First-principles data

We ran scalar-relativistic r²SCAN on an isolated Sc⁰–Rh⁰ atom pair (lowest electronic state found, positive if the Rh end is positive) and found that its electric dipole moment at an internuclear distance of 0.6 Å is -2.50 D, its electric dipole moment at an internuclear distance of 0.7 Å is -1.38 D, its electric dipole moment at an internuclear distance of 0.8 Å is -1.48 D, its electric dipole moment at an internuclear distance of 0.9 Å is -2.51 D, its electric dipole moment at an internuclear distance of 1 Å is -3.47 D and its electric dipole moment at an internuclear distance of 1.1 Å is -4.02 D.
We ran r²SCAN+rVV10//rev-vdW-DF2 on CHNH* → CH* + NH* on Pt(111) (remark: the same calculation in rev-vdW-DF2 missed its lab check) and found that its reaction barrier measured from the adsorbed reactant is 1.62 eV.
When ion-pair production in the gas phase (e + Si(GeH<sub>3</sub>)Cl<sub>3</sub> → GeH<sub>3</sub>⁺ + SiCl<sub>3</sub>⁻ + e) is calculated with CCSD(T)//ωB97X-D3(BJ) (remark: not checked against measurements), the minimum energy thermochemically required for the reaction at 0 K is 8.26 eV.
When a freestanding 1.21-nm-thick (110)-oriented thin film of NiAl (space group Pm-3m, no. 221) (6 atomic layers, with 8.6 O atoms/nm² adsorbed in an ordered layer on the top face, 300 K, current along [1-10]) is calculated with PBEsol on rescaled r²SCAN geometries (remark: not checked against measurements), the ballistic-limit G/W is 7.70 G₀/nm, the ballistic conductance per unit cross-sectional area is 0.491 ×10¹⁵ S/m², the ballistic conductance per area normalized to the bulk value is 0.476, the conductivity relative to bulk at the same constant relaxation time is 0.321 and the ballistic conductance normalised by that of the bare film for the same transport direction is 0.552.
We ran LAK on r²SCAN geometries on a Ga atom (bonded to 4 O; 3.88 Å from the defect) at an O vacancy holding one H (charge +1; as H on metal; the missing O was bonded to 2 In and 1 Ga; nearest metals Ga at 1.7 Å, In at 2.0 Å, In at 2.4 Å, Ga at 3.3 Å and Zn at 3.8 Å) in a-InGaZnO<sub>4</sub> (low density, 4.75 g/cc) (remark: such values missed their lab check; a learned potential made the glass) and found that its ⁷¹Ga QCC (C_Q) is 22.1 MHz.
We ran harmonic transition-state theory on r²SCAN+rVV10//rev-vdW-DF2 on the reaction Al(CH2CHCH2)(CH3)* → Al(CH2CHCH2)* + CH3* on Al/Ir-terminated IrAl(110) (remark: the same calculation in rev-vdW-DF2 missed its lab check on barriers; the saddle has no imaginary mode on a rigid slab) and found that its log10 of the forward rate constant in s⁻¹ at 200 °C is 1.1, its log10 of the forward rate constant in s⁻¹ at 300 °C is 3.1, its log10 of the forward rate constant in s⁻¹ at 400 °C is 4.5 and its log10 of the reverse rate coefficient in s⁻¹ per surface site at 300 °C, for unit coverages of the reacting species is 7.7.
We ran RPBE//rev-vdW-DF2 on the decomposition of surface-bound HCOO to surface-bound HCO and oxygen adatom on Rh(211) (remark: not checked against measurements) and found that its surface reaction energy ΔE, each adsorbate in its own cell is 0.84 eV.
We ran DFT (LDA) on rutile TiO<sub>2</sub> ((110) film strained 50% of the way to the lattice of RhO2, space group Cmm2, the ideal rutile cell's axes a ≤ b) (remark: not checked against measurements; its symmetry isn't settled) and found that its lattice parameter along the a axis is 4.503 angstrom, its lattice constant b is 4.503 angstrom, its lattice constant c is 2.990 angstrom, its formula unit volume V<sub>fu</sub> is 30.31 Å³ and its maximum lattice angle deviation from 90° is 0.3 °.